Simulation summary

| Formula | Symmetry | Case | Functional | Remark | Result |
|---|---|---|---|---|---|
| 4H-SiC | - | Mg–O complex (MgSi–OC), 4H polytype, charge +1, spin 1/2, on the hexagonal site of C and the quasi-cubic site of Si, about C1 symmetry, nucleus: C with 4 Si at 1.88 to 1.90 Å, 2.89 Å from the atom with the most spin, the lower in isotropic coupling's size of 2 such | r2SCAN on HSE06 geometries | in a test radical the isotropic part was over 25% off the all-electron value | isotropic ¹³C hyperfine coupling constant 15.7 MHz; b(¹³C) (where A∥ = a + 2b) 6.68 MHz |
| SiClF₃* → SiClF₂* + F* on Si/Ti-terminated Ti₅Si₃(0001) | - | - | rev-vdW-DF2 | not checked against measurements; the program warned about an electronic state | reaction energy relative to isolated adsorbed species, without coadsorbate interactions -1.43 eV |
| bare Cu(110) | - | ordered monolayer of the phosphonic acid C10H6F17O3P (R-PO(OH)2 → RPO3H* + ½ H2, R = 1H,1H,2H,2H-perfluorodecyl), 2.79 molecules per nm², 1 per cell | rev-vdW-DF2 | this kind of calculation missed its lab check; such changes were mostly too negative; a thicker slab binds a little more weakly | work function change upon coating 0.10 eV |
| beta-Ga₂O₃ | C2/m | C–Mg complex (CO–MgGa), charge 0, spin 1/2, on the O site with 3 Ga at a mean 1.91 Å and the Ga site with 6 O at a mean 2.00 Å, about C1 symmetry, nucleus: O with 3 Ga at 1.84 to 1.91 Å, 2.94 Å from the atom with the most spin | PBEsol on HSE06 geometries | - | isotropic hyperfine parameter a for ¹⁷O -22.5 MHz; anisotropic part b of the ¹⁷O hyperfine interaction (A∥ = a_iso + 2b) -4.60 MHz; ¹⁷O C_Q 6.41 MHz; Voronoi atomic spin population ρ 0.030 electrons |
| CHCHCHCH* dissociation to CHCHCH* + CH* on Ni₂Al₃(10-11)-Al | - | - | optB88-vdW//rev-vdW-DF2 | not checked against measurements | reaction energy relative to isolated adsorbed species, without coadsorbate interactions -1.41 eV |
| wurtzite GaN | - | Ca–F complex (Ca_Ga–Fᵢ), charge -1, spin 1/2, about C1 symmetry, nucleus: Ga with 4 N at 1.93 to 1.95 Å, 4.5 Å from the atom with the most spin | DFT-HSE06 | the isotropic part lacks core polarization | Fermi contact term for ⁶⁹Ga 15.0 MHz; b(⁶⁹Ga) (axial hf term, A∥ = a + 2b) 5.46 MHz |
| additional germanium atom in the amorphous AlN matrix | - | E_F = E_CBM − E_g/2 | r2SCAN+rVV10 on r2SCAN geometries | not checked against measurements; a learned potential made the glass; no lower charge was tried | lowest-energy charge state 0.00 e |
| amorphous GeS2 | - | reaction S-S + HBr → S-Br + H-S of one molecule with one S-S bond, at one 2.05 Å bond picked for a low transition state, with the attacked S bonded to 1 S and 1 Ge, and the leaving S to 1 S and 1 Ge at an angle of 101° to the bond | rev-vdW-DF2 on r2SCAN+rVV10 geometries | the same calculation in r2SCAN+rVV10 missed its lab check on reaction energies; a learned potential made the glass | reaction energy relative to the gas-phase molecule and the pristine glass (negative = exothermic) -0.30 eV |
| antiferrodistortive SrTiO₃ | - | Re dopant on a Ti site (ReTi), total magnetic moment 1 μB for q = +2 and 2 μB for q = +1 | DFT-r2SCAN | depends on the cell's size; may include a distortion of the host itself; such values missed their lab check | E(q = +2, R_eq of q = +1) − E(q = +2, R_eq of q = +2) 0.74 eV; Huang–Rhys factor S for relaxation in charge state +2 from the geometry of charge state +1 13; effective phonon energy ħΩ in charge state +2, along the +2/+1 configuration coordinate 46 meV; E(q = +1, R_eq of q = +2) − E(q = +1, R_eq of q = +1) 0.68 eV; Huang–Rhys factor S for relaxation in charge state +1 from the geometry of charge state +2 12; effective phonon energy ħΩ in charge state +1, along the +2/+1 configuration coordinate 44 meV |
| amorphous Ga-Zn mixed oxide with a molar Ga-to-Zn ratio of 2:1 | - | O atom (bonded to 3 Ga; to 2 Ga and 1 Zn without the defect; 1.87 Å from the defect) at an O vacancy (charge +2; the missing O was bonded to 2 Ga and 1 Zn; nearest metals Ga at 2.0 Å, Ga at 2.3 Å, Zn at 2.5 Å, Ga at 3.1 Å and Ga at 3.4 Å) | DFT-r2SCAN | such values missed their lab check; a learned potential made the glass; includes a lasting rearrangement of the glass | ¹⁷O quadrupolar coupling constant C_Q 5.89 MHz; quadrupole asymmetry parameter η 0.31 |
| ZB GaAs | - | Fe in an interstitial position (Feᵢ), charge +2, spin 2, about C3v symmetry, nucleus: Ga with 4 As at 2.43 to 2.55 Å, 5.02 Å from the atom with the most spin, mean of 3 alike | PBEsol on HSE06 geometries | the isotropic part lacks core polarization | Fermi contact term for ⁶⁹Ga 0.36 MHz; b(⁶⁹Ga) (axial hf term, A∥ = a + 2b) 1.92 MHz |
| fluorinated monoclinic HfO2(-111), with 18.3 F per nm², after adding 6.1 HF per nm² | - | one impact of a neutral 25 eV Ar atom, normal incidence, impact line 1.12 Å from a H atom 2.2 Å below the top and 0.58 Å from an O atom 2.9 Å below the top, slab at 0 K | r2SCAN molecular dynamics | not checked against measurements; one trajectory, not a mean | polar emission angle of reflected argon, measured from the target normal 36 degrees; θ_scat of reflected Ar (measured from the incident direction) 144 degrees |